With transition-state theory on ωB97M-V//r2SCAN+rVV10, we obtain for the reaction O-H* + SiH3(NSi2H6) → O-SiH2(NSi2H6)* + H2 (first ligand exchange) on amorphous SiO2 surface with an OH density of 4.1 nm⁻² (1.45 nm² simulation cell) (remark: r2SCAN+rVV10 missed its lab check on barriers; one patch of a glass that a learned potential made) a log10 of the rate constant in s⁻¹ from the adsorbed state at 300 °C of -2.4 and a log10 of the rate constant in s⁻¹ from the adsorbed state at 400 °C of -0.4.

With transition-state theory on HSE06-D3(BJ)//r2SCAN+rVV10, we obtain for the reaction GeH3* → GeH2* + H* (decomposition of an adsorbed fragment; the group's H moves to a surface Si atom that is two bonds from its site, and its Ge atom bonds to a surface Si atom that is bonded to its site) at the two atoms of one dimer (Si-GeH3 and Si-H) on otherwise clean Si(001)-2×1, strained by +3.0% in its plane (2.51 nm² cell) (remark: r2SCAN+rVV10 missed its lab check on barriers; a bare dimer is flat rather than buckled in some state; on this stretched face a flat dimer may be lower; the path was followed in a higher electronic state) a common logarithm of the reaction rate constant over the barrier (s⁻¹) at T = 400 °C of 7.3, a common logarithm of the reaction rate constant over the barrier (s⁻¹) at T = 600 °C of 8.4, a common logarithm of the reaction rate constant over the barrier (s⁻¹) at T = 800 °C of 9.1 and a common logarithm of the reaction rate constant over the barrier (s⁻¹) at T = 1000 °C of 9.6.

Calculations on the reaction SiH2Cl2(g) → SiH2Cl* + Cl* (dissociative adsorption; SiH2Cl goes to the Ge atom and Cl to the Si atom) at two bonded surface atoms (bare Si and bare Ge) on Si(110) surface with its remaining dangling bonds terminated by H (1.25 nm² simulation cell) with transition-state theory on HSE06-D3(BJ)//r2SCAN+rVV10 with a CCSD(T) cluster correction (remark: r2SCAN+rVV10 missed its lab check on barriers) yield a log10 of the rate constant in s⁻¹ from the adsorbed state at 800 °C of 10.4 and a log10 of the rate constant in s⁻¹ from the adsorbed state at 1000 °C of 10.6.